DFT results

* ordered Hf$_{0.5}$Zr$_{0.5}$O$_2$ (space group #7), Al substitutional on Hf paired with an Al substitutional on Zr, chemically ordered alloy: HSE06 (remark: the host may rearrange around Al_Hf–Al_Zr(0)) total magnetization for charge state q = 0 0 μ_B
* monoclinic HfO$_2$, In substitutional on Hf paired with a Mg substitutional on Hf: PBE0 binding energy of the complex (In$_{Hf}$′ + Mg$_{Hf}^{×}$ ⇌ (In$_{Hf}$–Mg$_{Hf}$)′, > 0 is attractive) 0.53 eV, binding energy of the complex (In$_{Hf}$′ + Mg$_{Hf}$′′ ⇌ (In$_{Hf}$–Mg$_{Hf}$)′′′, > 0 is attractive) -0.33 eV
* Na$_{14}$Cd$_2$O$_9$ (space group #147), Li substitutional on Cd: r²SCAN with HSE06 band edges (remark: further charges may be stable) no-phonon line energy for electron trapping by the defect in charge state 0 1.24 eV, reorganization energy for electron capture by the q = 0 defect 0.82 eV, average vibrational quantum for electron capture by a centre of charge 0 42 meV, lower bound on the electron–phonon coupling strength (Huang–Rhys S) for electron capture at defect charge 0 19.6, classical barrier for nonradiative electron capture in the 0 charge state 0.05 eV
* Ni$_{0.5}$As$_{1.5}$Se$_3$ (space group #14), configurationally random alloy: r²SCAN+rVV10 (remark: The cell didn't keep the structure that is given, since its atoms moved up to 0.9 Å from their sites, so its values are those of a distorted form) average As–Se bond length 2.52 Å, average Ni–Se bond length 2.39 Å
* orthorhombic Lu$_2$Mo$_3$O$_{12}$, O vacancy, 8d site (0.24, 0.32, 0.48), growth conditions most favorable to the defect: r²SCAN with HSE06 band edges defect formation energy ΔH$_D$,q (q = +2, E$_F$ = E$_V$) -4.44 eV, defect formation energy ΔH$_D$,q (q = +1, E$_F$ = E$_V$) -0.97 eV, defect formation energy ΔH$_D$,q (q = 0, E$_F$ = E$_V$) 2.91 eV, defect formation energy ΔH$_D$,q (q = -1, E$_F$ = E$_V$) 8.60 eV
* (10$\bar{1}$1) RbTbSe$_2$ surface (space group #166), terminated by a half layer of Rb over Se, from the bulk band edges: HSE06 (remark: 4f levels left out) CBM depth below vacuum 2.0 eV
* Ca$_2$V$_2$O$_7$ (space group #2), neutral vanadium vacancy, Wyckoff 2i, x = 0.22, y = 0.95, z = 0.34, vanadium-rich growth: r2SCAN E$_f$ (unrelaxed) 16.70 eV, total magnetic moment change ΔM 1 μ_B
* CuPt-ordered InAs$_{0.5}$P$_{0.5}$, neutral P vacancy, phosphorus-rich environment: r²SCAN+rVV10 E$_f$ (unrelaxed) 3.05 eV, total magnetic moment change ΔM 0.9 μ_B
* V$_6$O$_{13}$ (space group #69): r²SCAN+U calculated bandgap energy 0.0 eV; vs lab value: V6O13 (phase not stated): band gap = 0.12 eV (100 K, insulating phase, approximate, angle-integrated photoemission gap, soft X-ray photoemission)
* Cu$_2$HgSiSe$_3$S (space group #8), Se antisite on the S site, under the most favorable growth conditions for the defect: r²SCAN with HSE06 band edges (remark: Its formation energy is below zero at every Fermi level, so either the crystal takes up this defect in bulk, or a competing phase that would limit it isn't listed) defect formation energy E^f for a mid-gap Fermi level -0.11 eV
* Bi$_6$ZnO$_7$(PO$_4$)$_2$ (space group #5), Cl substitutional on O, Wyckoff position 4c at (0.07, 0.91, 0.71), growth conditions giving the defect its lowest formation energy: r²SCAN with HSE06 band edges (remark: further charges may be stable) defect formation energy E^f for a mid-gap Fermi level 0.89 eV
* (011) C$_{10}$H$_{20}$CaN$_2$O$_8$S$_2$ surface (space group #2), terminated by O over 2 H, from the bulk band edges: HSE06 CBM depth below vacuum 1.0 eV
* Mg$_2$ZnP$_2$ (space group #156), P antisite on the Zn site, under the most favorable growth conditions for the defect: r²SCAN with HSE06 band edges defect formation energy ΔH$_D$,q (q = -3, E$_F$ = E$_V$) 4.99 eV
* Ba3B6O11F2 (space group P21), (100) surface, ending in O over 2 Ba, from the bulk band edges: r2SCAN CBM depth below vacuum -0.8 eV
* BaZr(BO$_3$)$_2$ (space group #148), Si substitutional on B, under the most favorable growth conditions for the defect: r²SCAN with HSE06 band edges defect formation energy ΔH$_D$,q (q = +1, E$_F$ = E$_V$) -1.56 eV, defect formation energy ΔH$_D$,q (q = 0, E$_F$ = E$_V$) 2.04 eV, defect formation energy ΔH$_D$,q (q = -1, E$_F$ = E$_V$) 6.08 eV
* cubic Y$_2$O$_3$ (space group #206), Zn substitutional on Y: HSE06 (remark: the host may rearrange around Zn_Y(+2); another spin is within 0.1 eV) total magnetization for charge state q = +2 3 μ_B